Calculations on ordered MnAl0.75Ga2.25 (space group P2/m, monoclinic) with r²SCAN (remark: doubtful: it includes the strain energy of another functional's geometry) yield a ΔH_mix relative to MnGa3 (P42/mnm) and MnAl3 (P42/mnm) of 22.50 meV per atom.